{"formula": "CuAu₂PS₄", "sg": "P1", "xc": "r²SCAN", "me* (DOS) [m_0]": 0.45, "effective density of states in the conduction band at 300 K [cm^-3]": 7.5e+18, "CB1–CB2 separation [eV]": 0.36, "hole effective mass mh* [m_0]": 0.52, "effective hole mass for density of states calculations [m_0]": 0.64, "effective density of states in the valence band at 300 K [cm^-3]": 1.3e+19}
{"formula": "Ba₃Te₂Se", "sg": "Immm", "xc": "r2SCAN+rVV10", "me* (DOS) [m_0]": 0.92, "effective density of states in the conduction band at 300 K [cm^-3]": 2.2e+19, "CB1–CB2 separation [eV]": 0.43, "hole effective mass mh* [m_0]": 0.69, "effective hole mass for density of states calculations [m_0]": 0.87, "effective density of states in the valence band at 300 K [cm^-3]": 2.1e+19}
{"formula": "Tl2Ag2USe4", "sg": "C2/m", "xc": "r2SCAN+rVV10", "me* (DOS) [m_0]": 4.9, "effective density of states in the conduction band at 300 K [cm^-3]": 2.7e+20, "energy separation to the next conduction band of the same spin [eV]": 0.01, "hole effective mass mh* [m_0]": 4.3, "effective hole mass for density of states calculations [m_0]": 6.0, "effective density of states in the valence band at 300 K [cm^-3]": 3.7e+20}
{"formula": "Cs₂SiP₂", "sg": "Ibam", "xc": "r2SCAN+rVV10", "me* (DOS) [m_0]": 2.2, "effective density of states in the conduction band at 300 K [cm^-3]": 8.3e+19, "CB1–CB2 separation [eV]": 0.01, "hole effective mass mh* [m_0]": 0.87, "effective hole mass for density of states calculations [m_0]": 1.0, "effective density of states in the valence band at 300 K [cm^-3]": 2.5e+19}
{"formula": "Sr₂Mn₂SnO₈", "sg": "C2/m", "xc": "r2SCAN+U", "me* (DOS) [m_0]": 5.1, "effective density of states in the conduction band at 300 K [cm^-3]": 2.9e+20, "energy separation to the next conduction band of the same spin [eV]": 0.19, "hole effective mass mh* [m_0]": 4.3, "effective hole mass for density of states calculations [m_0]": 3.9, "effective density of states in the valence band at 300 K [cm^-3]": 1.9e+20}
{"formula": "Rb(NH₃)₂F", "sg": "C2/c", "xc": "r²SCAN", "me* (DOS) [m_0]": 0.50, "effective density of states in the conduction band at 300 K [cm^-3]": 8.7e+18, "CB1–CB2 separation [eV]": 2.62, "hole effective mass mh* [m_0]": 3.4, "effective hole mass for density of states calculations [m_0]": 3.6, "effective density of states in the valence band at 300 K [cm^-3]": 1.7e+20}
{"formula": "Na₂NbPN₄", "sg": "I-4", "xc": "r²SCAN", "me* (DOS) [m_0]": 1.2, "effective density of states in the conduction band at 300 K [cm^-3]": 3.1e+19, "CB1–CB2 separation [eV]": 0.74, "hole effective mass mh* [m_0]": 2.1, "effective hole mass for density of states calculations [m_0]": 5.4, "effective density of states in the valence band at 300 K [cm^-3]": 3.1e+20}
{"formula": "ordered Cs₀.₆Rb₀.₄I", "sg": "C2/m", "xc": "r2SCAN+rVV10", "me* (DOS) [m_0]": 0.35, "effective density of states in the conduction band at 300 K [cm^-3]": 5.1e+18, "CB1–CB2 separation [eV]": 0.76, "hole effective mass mh* [m_0]": 2.9, "effective hole mass for density of states calculations [m_0]": 5.3, "effective density of states in the valence band at 300 K [cm^-3]": 3e+20}
{"formula": "KPbSCl", "sg": "R3m", "xc": "r2SCAN+rVV10", "me* (DOS) [m_0]": 0.61, "effective density of states in the conduction band at 300 K [cm^-3]": 1.2e+19, "CB1–CB2 separation [eV]": 1.78, "hole effective mass mh* [m_0]": 2.0, "effective hole mass for density of states calculations [m_0]": 6.7, "effective density of states in the valence band at 300 K [cm^-3]": 4.3e+20}
{"formula": "Sr₂TiO₃F₂", "sg": "P4/nmm", "xc": "r²SCAN", "me* (DOS) [m_0]": 2.2, "effective density of states in the conduction band at 300 K [cm^-3]": 8.3e+19, "CB1–CB2 separation [eV]": 0.00, "hole effective mass mh* [m_0]": 1.5, "effective hole mass for density of states calculations [m_0]": 3.1, "effective density of states in the valence band at 300 K [cm^-3]": 1.4e+20}
{"formula": "LiTiO(AsO₄)", "sg": "Pnma", "xc": "r²SCAN", "me* (DOS) [m_0]": 22, "effective density of states in the conduction band at 300 K [cm^-3]": 2.6e+21, "CB1–CB2 separation [eV]": 0.00, "hole effective mass mh* [m_0]": 3.1, "effective hole mass for density of states calculations [m_0]": 5.1, "effective density of states in the valence band at 300 K [cm^-3]": 2.9e+20}
{"formula": "Sm2SeO6", "sg": "P21/c", "xc": "r²SCAN", "me* (DOS) [m_0]": 1.1, "effective density of states in the conduction band at 300 K [cm^-3]": 2.7e+19, "CB1–CB2 separation [eV]": 0.35, "hole effective mass mh* [m_0]": 5.1, "effective hole mass for density of states calculations [m_0]": 14, "effective density of states in the valence band at 300 K [cm^-3]": 1.3e+21}
{"formula": "Li₄MnPdO₆", "sg": "C2", "xc": "r2SCAN+U", "me* (DOS) [m_0]": 1.8, "effective density of states in the conduction band at 300 K [cm^-3]": 5.8e+19, "energy separation to the next conduction band of the same spin [eV]": 0.14, "E_CBM(opposite spin) − E_CBM [eV]": 0.16, "hole effective mass mh* [m_0]": 3.5, "effective hole mass for density of states calculations [m_0]": 2.9}
{"formula": "Sr2MnSb2", "sg": "Pnma", "xc": "r2SCAN+rVV10", "me* (DOS) [m_0]": 1.9, "effective density of states in the conduction band at 300 K [cm^-3]": 6.6e+19, "energy separation to the next conduction band of the same spin [eV]": 0.00, "hole effective mass mh* [m_0]": 1.2, "effective hole mass for density of states calculations [m_0]": 1.4, "effective density of states in the valence band at 300 K [cm^-3]": 4.3e+19}
{"formula": "Rb₂Ni₃Te₄", "sg": "Fmmm", "xc": "r2SCAN+rVV10", "me* (DOS) [m_0]": 1.2, "effective density of states in the conduction band at 300 K [cm^-3]": 3.2e+19, "CB1–CB2 separation [eV]": 0.64, "hole effective mass mh* [m_0]": 0.80, "effective hole mass for density of states calculations [m_0]": 1.8, "effective density of states in the valence band at 300 K [cm^-3]": 6e+19}
{"formula": "Cs₂BaPbSb₂", "sg": "Pmc2₁", "xc": "r2SCAN+rVV10", "me* (DOS) [m_0]": 1.2, "effective density of states in the conduction band at 300 K [cm^-3]": 3.4e+19, "CB1–CB2 separation [eV]": 0.15, "hole effective mass mh* [m_0]": 0.58, "effective hole mass for density of states calculations [m_0]": 0.91, "effective density of states in the valence band at 300 K [cm^-3]": 2.2e+19}
{"formula": "RbMnPS4", "sg": "I4/mcm", "xc": "r2SCAN+rVV10", "me* (DOS) [m_0]": 1.7, "effective density of states in the conduction band at 300 K [cm^-3]": 5.4e+19, "energy separation to the next conduction band of the same spin [eV]": 0.02, "hole effective mass mh* [m_0]": 9.7, "effective hole mass for density of states calculations [m_0]": 11, "effective density of states in the valence band at 300 K [cm^-3]": 9.4e+20}
{"formula": "Eu2BiVO6", "sg": "Cmc21", "xc": "r²SCAN", "me* (DOS) [m_0]": 5.7, "effective density of states in the conduction band at 300 K [cm^-3]": 3.4e+20, "energy separation to the next conduction band of the same spin [eV]": 0.01, "E_CBM(opposite spin) − E_CBM [eV]": 0.42, "hole effective mass mh* [m_0]": 13, "effective hole mass for density of states calculations [m_0]": 5.6}
{"formula": "FrTcO₄", "sg": "I4₁/amd", "xc": "r²SCAN", "me* (DOS) [m_0]": 3.2, "effective density of states in the conduction band at 300 K [cm^-3]": 1.4e+20, "CB1–CB2 separation [eV]": 0.00, "hole effective mass mh* [m_0]": 7.5, "effective hole mass for density of states calculations [m_0]": 12, "effective density of states in the valence band at 300 K [cm^-3]": 1.1e+21}
{"formula": "CsCrGe₂Br₈", "sg": "P-3", "xc": "r2SCAN+U+rVV10", "me* (DOS) [m_0]": 3.1, "effective density of states in the conduction band at 300 K [cm^-3]": 1.4e+20, "energy separation to the next conduction band of the same spin [eV]": 0.14, "E_CBM(opposite spin) − E_CBM [eV]": 1.17, "hole effective mass mh* [m_0]": 2.1, "effective hole mass for density of states calculations [m_0]": 3.1}
{"formula": "Fr₃AgF₄", "sg": "Immm", "xc": "r²SCAN", "me* (DOS) [m_0]": 0.48, "effective density of states in the conduction band at 300 K [cm^-3]": 8.4e+18, "CB1–CB2 separation [eV]": 2.13, "effective hole mass for density of states calculations [m_0]": 25, "effective density of states in the valence band at 300 K [cm^-3]": 3.2e+21, "splitting of the top two valence bands [eV]": 1.19}
{"formula": "HgNiOsO₆", "sg": "P312", "xc": "r2SCAN+U", "me* (DOS) [m_0]": 1.8, "effective density of states in the conduction band at 300 K [cm^-3]": 6e+19, "energy separation to the next conduction band of the same spin [eV]": 0.17, "hole effective mass mh* [m_0]": 1.5, "effective hole mass for density of states calculations [m_0]": 2.1, "effective density of states in the valence band at 300 K [cm^-3]": 7.9e+19}
{"formula": "Cs₄Na₂BiSb", "sg": "P-6m2", "xc": "r2SCAN+rVV10", "me* (DOS) [m_0]": 0.17, "effective density of states in the conduction band at 300 K [cm^-3]": 1.8e+18, "CB1–CB2 separation [eV]": 1.41, "hole effective mass mh* [m_0]": 3.4, "effective hole mass for density of states calculations [m_0]": 8.7, "effective density of states in the valence band at 300 K [cm^-3]": 6.4e+20}
{"formula": "GeF₂", "sg": "P2₁2₁2₁", "xc": "r2SCAN+rVV10", "me* (DOS) [m_0]": 1.8, "effective density of states in the conduction band at 300 K [cm^-3]": 6.2e+19, "CB1–CB2 separation [eV]": 0.09, "hole effective mass mh* [m_0]": 2.5, "effective hole mass for density of states calculations [m_0]": 2.5, "effective density of states in the valence band at 300 K [cm^-3]": 9.7e+19}